Calculated properties

| compound | symmetry | functional | result |
|---|---|---|---|
| PtTi2Zn | I4/mmm, tetragonal | DFT (r2SCAN) | minimum titanium–platinum bond distance d_min 2.79 Å; minimum titanium–zinc bond distance d_min 2.79 Å |
| Na2CeNpTe4 | P2/m | r²SCAN+rVV10 | mn* at 13° to the bc-plane normal 0.97 m0; electron effective mass me* at 13° from c 1.3 m0; electron m* (∥ b) 1.4 m0 |
| FeCo2Ni | P4/mmm | DFT (r2SCAN) | net magnetic moment μ 1.77 μB per atom |
| K2In2GeO6 | C2/m | r²SCAN shifted to the HSE06 gap | long-wavelength refractive index 1.79; high-frequency dielectric constant ε∞ 3.21; real refractive index (589 nm) 1.82; optical birefringence (λ → ∞) 0.084; birefringence at a wavelength of 589 nm 0.091; Abbe number 37 |